DFT results

amorphous Ga-Zn oxide (Ga:Zn = 2:1), Ga atom (bonded to 4 O; 3.91 Å from the defect) at interstitial H (charge -1; as a hydroxyl; nearest metals Ga at 2.5 Å, Ga at 2.7 Å, Ga at 3.1 Å, Ga at 3.3 Å and Ga at 3.3 Å) by DFT (r2SCAN) (remark: not checked against measurements; a learned potential made the glass; metals trap two of the electrons; includes a lasting rearrangement of the glass; without the cell's charged background, about 0.2 eV higher per unit of positive charge; with the core hole its sign may differ) -> ΔE_B(Ga 1s, initial state) with respect to the pristine-film Ga average -0.15 eV, defect-induced initial-state shift in the Ga 1s binding energy of the same atom 0.03 eV
amorphous indium gallium oxide with an atomic In:Ga ratio of 2:1, Ga atom (bonded to 4 O; 3.74 Å from the defect) at interstitial H (charge +1; as a hydroxyl; nearest metals In at 2.6 Å, Ga at 2.6 Å, In at 2.7 Å, In at 2.8 Å and In at 3.5 Å) by DFT (r2SCAN) (remark: not checked against measurements; a learned potential made the glass; without the cell's charged background, about 0.2 eV higher per unit of positive charge; with the core hole its sign may differ) -> ΔE_B(Ga 1s, initial state) with respect to the pristine-film Ga average -0.39 eV, defect-induced initial-state shift in the Ga 1s binding energy of the same atom -0.03 eV
amorphous gallium zinc oxide with an atomic Ga:Zn ratio of 5:1, Ga atom (bonded to 4 O; 3.07 Å from the defect) at interstitial H (charge +1; as a hydroxyl; nearest metals Ga at 2.3 Å, Ga at 2.4 Å, Ga at 2.6 Å, Zn at 2.6 Å and Ga at 3.1 Å) by DFT (r2SCAN) (remark: not checked against measurements; a learned potential made the glass; without the cell's charged background, about 0.2 eV higher per unit of positive charge; with the core hole its sign may differ) -> ΔE_B(Ga 1s, initial state) with respect to the pristine-film Ga average 0.20 eV, defect-induced initial-state shift in the Ga 1s binding energy of the same atom 0.12 eV
low-density a-InGaZnO4 model with ρ = 5.53 g·cm⁻³, Ga atom (bonded to 4 O; to 5 O without the defect; 2.42 Å from the defect) at an O vacancy (charge 0; the missing O was bonded to 2 In and 2 Ga; nearest metals Ga at 1.8 Å, In at 1.9 Å, Ga at 2.4 Å, In at 2.6 Å and Ga at 3.4 Å) by DFT (r2SCAN) (remark: not checked against measurements; a learned potential made the glass; with the core hole its sign may differ) -> ΔE_B(Ga 1s, initial state) with respect to the pristine-film Ga average 0.62 eV, defect-induced initial-state shift in the Ga 1s binding energy of the same atom 0.25 eV
amorphous indium gallium oxide with an atomic In:Ga ratio of 1:2, Ga atom (bonded to 4 O; 3.35 Å from the defect) at interstitial H (charge +1; as a hydroxyl; nearest metals Ga at 2.3 Å, Ga at 2.7 Å, In at 2.7 Å, Ga at 2.8 Å and Ga at 2.9 Å) by DFT (r2SCAN) (remark: not checked against measurements; a learned potential made the glass; includes a lasting rearrangement of the glass; without the cell's charged background, about 0.2 eV higher per unit of positive charge; with the core hole its sign may differ) -> ΔE_B(Ga 1s, initial state) with respect to the pristine-film Ga average -0.10 eV, defect-induced initial-state shift in the Ga 1s binding energy of the same atom -0.09 eV